Calculated properties

When a neutral Pb monovacancy (site 1 of 2) in CaPb4S5 (Immm, orthorhombic) (supercell size: 30 atoms, reference: pure elements) is calculated with GGA-PBEsol, the defect formation energy is 2.4 eV.
We ran r²SCAN+D4 on a neutral As monovacancy (8-fold site) in RbK3Cu2As2 (Pm, monoclinic) (supercell size: 32 atoms, reference: pure elements) (remark: doubtful: a label or description may not fit the structure that was computed) and found that its defect formation energy is 3.9 eV.
We ran PET-MAD-S 1.6 (machine-learned potential) on a neutral S self-interstitial in SrLaAgS2Te (Cmcm, orthorhombic) (supercell size: 36 atoms, reference: pure elements) and found that its defect formation energy is 0.3 eV.
When a neutral O monovacancy (site 2 of 3) in BaZrSiO5 (C2/c, monoclinic) (supercell size: 32 atoms, reference: pure elements) is calculated with r²SCAN+rVV10, the defect formation energy is 6.5 eV.
When a neutral Au-on-Sb antisite in AuSnSb2 (I-42d) (32-atom cell, from the pure elements) is calculated with SevenNet-l3i5 (machine-learned potential), the defect formation energy is 0.5 eV.
When a neutral V vacancy in KV3Sb5 (P6/mmm) (27-atom cell, from the pure elements) is calculated with GGA-PBEsol, the defect formation energy is 1.3 eV.
When a neutral Hf monovacancy in Ba3YHf2O9 (P-3m1, trigonal) (supercell size: 30 atoms, reference: pure elements) is calculated with HSE (remark: doubtful: it includes the strain energy of another functional's geometry), the defect formation energy is 21.7 eV.
We ran r²SCAN on a neutral B interstitial in Ti3Al (I4/mmm) (36-atom cell, Ti-rich) and found that its defect formation energy is -0.2 eV.
When a neutral Pb monovacancy in Zr5Pb3O (P63/mcm, hexagonal) (supercell size: 36 atoms, reference: pure elements) is calculated with GGA-PBEsol, the defect formation energy is 2.7 eV.
When a neutral Mo vacancy in Mo3Cr (Pm-3n) (32-atom cell, Mo-rich) is calculated with r²SCAN+SOC, the defect formation energy is 3.5 eV.
We ran GGA-PBEsol on a neutral F monovacancy (site 3 of 3) in SrCuNiF6 (C2, monoclinic) (supercell size: 27 atoms, reference: pure elements) and found that its defect formation energy is 3.5 eV.
We ran PET-OMAD-S (machine-learned potential) on a neutral Pt interstitial in Ba2Pt3 (C2/c) (30-atom cell, Ba-rich) and found that its defect formation energy is 2.7 eV.
When the neutral C interstitial in YCu3O4 (Pm-3n, cubic) (supercell size: 32 atoms, reference: pure elements) is calculated with GGA-PBEsol, the defect formation energy is 3.6 eV.
When a neutral Ga self-interstitial in GaBPSb (P3m1, trigonal) (supercell size: 36 atoms, reference: pure elements) is calculated with HSE (remark: doubtful: it includes the strain energy of another functional's geometry), the defect formation energy is 4.2 eV.
When a neutral O monovacancy in SnB2TiO6 (R-3, rhombohedral) (supercell size: 40 atoms, reference: pure elements) is calculated with BLYP (remark: doubtful: it includes the strain energy of another functional's geometry), the defect formation energy is 6.2 eV.
When a neutral Bi monovacancy in NaLi2LaBi2 (C2/m, monoclinic) (supercell size: 24 atoms, reference: pure elements) is calculated with r²SCAN, the defect formation energy is 3.7 eV.
When the neutral C interstitial in Zr2Ru3In (P4/mmm, tetragonal) (supercell size: 24 atoms, reference: pure elements) is calculated with SCAN+rVV10 (remark: doubtful: it includes the strain energy of another functional's geometry), the defect formation energy is 0.9 eV.
When a neutral Ni monovacancy in Ni6BSn2 (Fm-3m, cubic) (supercell size: 36 atoms, reference: pure elements) is calculated with GGA-PBEsol, the defect formation energy is 1.0 eV.
When neutral Ag on the Ir site in IrAg2Zn5 (C2/m, monoclinic) (supercell size: 32 atoms, reference: pure elements) is calculated with HSE (remark: doubtful: it includes the strain energy of another functional's geometry), the defect formation energy is 1.1 eV.
We ran LDA on neutral Pt on the Sc site (15-fold site) in Sc3PtC (Imma, orthorhombic) (supercell size: 30 atoms, reference: pure elements) (remark: doubtful: it includes the strain energy of another functional's geometry) and found that its defect formation energy is 0.4 eV.
We ran r²SCAN+SOC on a neutral In-on-Ga antisite (next to 4 Sb) in In3Ga3AsSb5 (Cm) (36-atom cell, from the pure elements) (remark: doubtful: it includes the strain energy of another functional's geometry) and found that its defect formation energy is -0.1 eV.
When a neutral Al self-interstitial in Ga3Al4P7 (R3, rhombohedral) (supercell size: 28 atoms, reference: pure elements) is calculated with GGA-PBEsol, the defect formation energy is 3.5 eV.
We ran vdW-DF on a neutral N-on-S antisite in NiC2N2S2 (C2/m) (42-atom cell, from the pure elements) (remark: doubtful: it includes the strain energy of another functional's geometry) and found that its defect formation energy is 1.5 eV.
We ran HSE on a neutral Ti monovacancy in TiAuIn2 (P4/mmm, tetragonal) (supercell size: 32 atoms, reference: pure elements) (remark: doubtful: it includes the strain energy of another functional's geometry) and found that its defect formation energy is 0.8 eV.